First-principles data

Q: What does HSE06 give for the (N_O + Va_O) complex in low quartz (silicon(IV) oxide)?
A: The defect magnetic moment μ in the q = -1 state is 0 Bohr magnetons.

Q: What does r2SCAN give for GaN (0001) with an ErSb overlayer?
A: The interfacial energy is 0.59 J m⁻².

Q: What does r2SCAN with HSE06 band edges give for Re_Mo in LiInMo3O8 in P3m1, trigonal (in the growth that favours it most) (remark: further charges may be stable)?
A: The formation energy E_f of the defect with charge +1 for a Fermi level at the top of the valence band is -1.38 eV and the formation energy E_f of the defect with charge 0 for a Fermi level at the top of the valence band is 0.22 eV.

Q: What does r2SCAN give for the Mössbauer signal from 193Ir nuclei in Y3Ni2IrIn3 in P-62m, hexagonal?
A: The quadrupole splitting (QS) at the Ir site is 2.01 mm/s, the zz component of the Ir electric-field-gradient tensor in its principal axis system is 13.1 ×10²¹ V/m² and the asymmetry parameter of the electric field gradient at Ir is 0.00.

Q: What does r2SCAN+U give for MgCoFeO4 in P4122, tetragonal?
A: The me* (DOS) is 15 m0, the electron effective density of states (Nc) at room temperature is 1.4e+21 cm^-3, the energy distance to the next-lowest conduction band with the same spin orientation is 0.00 eV, the hole effective mass is 7.6 m0, the valence band DOS mass is 7.4 m0 and the effective density of states for holes at room temperature is 5.1e+20 cm^-3.

Task: estimate the r2SCAN+rVV10 with HSE06 band edges result for a Ge2Sb2Te5 (0001) (P-3m1)/Cd2GeAs4 (100) (Pnma) stack.
Answer: hole barrier from Ge2Sb2Te5 into Cd2GeAs4 -0.14 eV and electron barrier from Cd2GeAs4 into Ge2Sb2Te5 -0.57 eV

Task: estimate the r2SCAN with spin–orbit coupling result for Ti4Ta2In in C2/m, monoclinic.
Answer: magneto-crystalline anisotropy energy density K_MCA 2.24 MJ/m³, magnetocrystalline anisotropy energy 0.45 meV per magnetic atom, magnetocrystalline anisotropy field μ₀H_A 13 T, dimensionless magnetic hardness (κ) 3.79 and theoretical (BH)_max 39 kJ/m³

Task: estimate the HSE06 result for C_i in glassy Si3N4 (mean over sites) (remark: this method failed its lab check in oxides; a learned potential made the glass).
Answer: U_eff = E(q+1) + E(q−1) − 2E(q) at q = +1 0.52 eV